First-principles data

formula & symmetry & system & method & remark & relative lowering of the 300 K lattice thermal conductivity [%] & thermal resistivity increment ΔW (300 K) [m K/kW] \\
\hline
rutile SnO2 & P42/mnm, #136 & Cu_i, charge state +2, 1 unpaired electron, free-carrier scattering neglected, defect concentration 1×10²⁰ cm⁻³, directionally averaged & HSE06 (partly with r2SCAN force constants) + T-matrix and Boltzmann transport & the same calculation in r2SCAN missed its lab check on dopants that give free carriers; the defect's scattering is probably a little low; leaves out scattering by the defect's spin or reorientation & 38 & 13 \\
zinc-blende SiC & - & Li_C, q = +1, spin moment 2 μB, Li relaxed off-site into an interstitial-vacancy-like configuration, defect density 1e20 cm⁻³, without phonon-carrier scattering & HSE06 (partly with r2SCAN force constants) + T-matrix and Boltzmann transport & the same calculation in r2SCAN missed its lab check on dopants that give free carriers; the defect's scattering is probably a little low; leaves out scattering by the defect's spin or reorientation; may not be converged in the phonon mesh; from a small supercell, whose images affect the defect strongly; rough, as a distortion around the defect is nearly unstable & 83 & 9.3 \\
cubic diamond (C) & - & W_C, defect charge +2, W in a relaxed off-site position, scattering by free carriers excluded, 1e20 defects per cm³ & PBEsol (partly with r2SCAN force constants) + T-matrix and Boltzmann transport & the same calculation in r2SCAN missed its lab check on dopants that give free carriers; from a small supercell, whose images affect the defect strongly & 86 & 2.6 \\
AlSb & F-43m & C on Al's site, charge -1, no free-carrier scattering, 1e20 defects/cm³ & PBEsol (partly with r2SCAN force constants) + T-matrix and Boltzmann transport & the same calculation in r2SCAN missed its lab check on dopants that give free carriers; the defect's scattering is probably a little low; from a small supercell, whose images affect the defect strongly & 37 & 14 \\
ZnTe & F-43m & In on Zn's site, charge +1, no free-carrier scattering, 1e20 defects/cm³ & PBEsol (partly with r2SCAN force constants) + T-matrix and Boltzmann transport & the same calculation in r2SCAN missed its lab check on dopants that give free carriers; the defect's scattering is probably a little low; the change in the bonds probably reaches beyond the atoms calculated & 16 & 8.9 \\
zinc-blende Ge0.5Si0.5 & - & Co_Si, ordered model, charge q = 0, spin moment 1 μ_B per defect, n_def = 1×10²⁰ cm⁻³ & r2SCAN + T-matrix and Boltzmann transport & this method missed its lab check; leaves out scattering by the defect's spin or reorientation; rough, as its electronic state depends on the k-points; the real, disordered material conducts heat much less well & 76 & 25 \\